First-principles data

H transfer from adsorbed CH3CH2OH to the surface, leaving adsorbed CH3CH2O, on Ru(0001) already bearing 1.9 MeCp ligands per square nanometer, periodic surface cell of 1.59 square nanometres
functional: optB88-vdW//rev-vdW-DF2
remark: the same calculation in rev-vdW-DF2 missed its lab check on clean surfaces' barriers
activation energy (Ea) relative to the adsorbed reactant state: 0.57 eV
ETS − E(separately adsorbed products): 1.31 eV

the reaction PtO(acac)* → PtO* + acac* on Pt(111), acac: acetylacetonate
functional: RPBE//rev-vdW-DF2
activation energy (Ea) relative to the adsorbed reactant state: 0.97 eV

dissociation of adsorbed N2H4 into 2 adsorbed NH2 on Mo(321) at a Br precoverage of 6.3 nm⁻², periodic surface cell of 1.11 square nanometres
functional: rev-vdW-DF2
remark: this method missed its lab check on clean surfaces' barriers
activation energy (Ea) relative to the adsorbed reactant state: 0.52 eV
ETS − E(separately adsorbed products): 3.26 eV
ΔEa,app (covered − clean), with gas-phase reference states: 0.72 eV

the reaction Rh(cod)(Cp)* → Rh(Cp)* + cod* on Rh(100), cod: 1,5-cyclooctadiene
functional: RPBE//rev-vdW-DF2
remark: a much lower path may exist; DFT didn't follow the whole path
activation energy (Ea) relative to the adsorbed reactant state: 2.90 eV
transition-state energy relative to the gas-phase reactant: 2.63 eV

cyclo[CH(CH3)CH2CH2CH2CH2]* → cyclo[C(CH3)CH2CH2CH2CH2]* + H* on Ir(100)
functional: r2SCAN+rVV10//rev-vdW-DF2
remark: the same calculation in rev-vdW-DF2 missed its lab check
activation energy (Ea) relative to the adsorbed reactant state: 0.52 eV
transition-state energy relative to the gas-phase reactant: -0.51 eV

reaction AlH(Me-amd)* → AlH* + Me-amd* on Al-terminated NiAl(100), Me-amd: N,N'-dimethylacetamidinate
functional: optB88-vdW//rev-vdW-DF2
remark: the same calculation in rev-vdW-DF2 missed its lab check
activation energy (Ea) relative to the adsorbed reactant state: 0.72 eV

Si2Cl6* → 2 SiCl3* on mixed Co/Si-terminated CoSi(100) with 3.4 CO/nm² preadsorbed, periodic surface cell of 1.17 square nanometres
functional: r2SCAN+rVV10//rev-vdW-DF2
remark: the same calculation in rev-vdW-DF2 missed its lab check on clean surfaces' barriers; only an estimate, as no saddle converged; the slab's lower magnetic state isn't used
activation energy (Ea) relative to the adsorbed reactant state: 0.92 eV
ΔEa,app (covered − clean), with gas-phase reference states: 1.26 eV

the reaction SiI2N(C(CH3)(NCH3))(CH3)* → Me-amd* + SiI2* on Ni/Si-terminated NiSi(010) (axes b < a < c), Me-amd: N,N'-dimethylacetamidinate
functional: RPBE//rev-vdW-DF2
activation energy (Ea) relative to the adsorbed reactant state: 0.98 eV